First-principles data

We ran r2SCAN+SOC on a Si atom occupying an As lattice site in Ba₂Ag₂AsSb (P6̄m2, no. 187) (1 in 4) and found that its substitution energy is 1.8 eV.